First-principles data

| Formula | Symmetry | Method | Remark | Result |
|---|---|---|---|---|
| Al<sub>3</sub>TaTi<sub>4</sub> | I4/mcm, No. 140 | r²SCAN | - | largest atom-resolved magnetic moment 0.66 μB; J<sub>s</sub> 0.00 T; unsigned degree of spin polarisation at E<sub>F</sub> 0.00 %; E(lowest non-FM order) − E(FM) -15 meV per magnetic atom |
| Ti2VO5 | C2/c | r2SCAN+U+rVV10 | - | largest atom-resolved magnetic moment 2.00 μB; J<sub>s</sub> 0.00 T; E(lowest non-FM order) − E(FM) -4 meV per magnetic atom |
| VCaSiO<sub>5</sub> | P2<sub>1</sub>/c, No. 14 | r2SCANh | - | largest atom-resolved magnetic moment 0.73 μB; J<sub>s</sub> 0.00 T; E(lowest non-FM order) − E(FM) -2 meV per magnetic atom |
| V<sub>16</sub>Ni<sub>4</sub>Cu<sub>3</sub>PbO<sub>48</sub> | C2, No. 5 | r²SCAN | the magnetic order is undecided | largest atom-resolved magnetic moment 1.62 μB; J<sub>s</sub> 0.11 T; E(lowest non-FM order) − E(FM) 0.0 meV per magnetic atom |